We ran DFT (r2SCAN) on BaSrTa2O6 [P4/mmm] (+1.2% shear strain between [001] and [110]) and found that its ⟨d_NN⟩ is 2.188 Å, its shortest Ba nearest-neighbour distance is 2.872 Å and its maximum distance from Ba to its first-shell neighbors is 2.922 Å.

When FeNb2 [P-3m1] (constrained to the Nb2Ru lattice) is calculated with SCAN+rVV10, the DOS within ~0.2 eV of E_F is 0.880 states/eV per atom, the spin polarization around the Fermi energy is 13.19 % and the largest local spin magnetic moment μ_spin is 2.216 μ_B.

When Pt3SnGe2 [P6/mmm] is calculated with DFT-PBEsol, the formation energy from the elements is -0.24 eV atom⁻¹.

We ran DFT (r2SCAN) on Cs2AgAuTiS4 [C222] (at 1 GPa) and found that its lowest q = 0 optical phonon frequency ν_opt (minus sign if imaginary) is 28.21 1/cm, its average ε_∞ is 5.088 and its mean long-wavelength refractive index is 2.256.

When Au3As [Pm-3m] is calculated with DFT-PBEsol, the mean atomic volume is 28.6 Å3/atom.

We ran hybrid DFT (HSE06) on Co6FeMnB4 [Amm2] and found that its theoretical bandgap energy is 0.00 eV.

We ran PET-OMat-S (machine-learned potential) on Co3YB2 [P6/mmm] (P = 20 GPa) (remark: without LO-TO splitting) and found that its highest optical phonon frequency at Γ is 695 1/cm.

We ran LDA (VWN) on Cu2MgCa3 [P4/mmm] (under biaxial strain of +0.5% in the (100) plane) and found that its DOS within ~0.2 eV of E_F is 0.844 states/eV per atom.